First-principles data

1. otherwise H-terminated Si(110), band of the Si-Cl stretch of Cl bonded to Si (one mode per cell) at the reacting site before the step SiH2Cl* → SiH* + HCl(g) (at two bonded surface atoms (Si-SiH2Cl and Si-H)), 1.3 nm² cell: rev-vdW-DF2 mean internuclear distance r of the bonds taking part in the stretch 2.085 Å
2. amorphous SiO2 with 4.1 OH/nm², band of the O-H stretch of OH bonded to Si (2 modes per cell) at the reacting site before the step O-H* + Si(nPr)Cl3 → O-Si(nPr)Cl2* + HCl, 1.5 nm² cell: r2SCAN+rVV10 (remark: one small patch, and a learned potential made the glass) mean internuclear distance r of the bonds taking part in the stretch 0.959 Å, axial component of the bond's Cartesian interatomic force constant 50.8 eV/Å²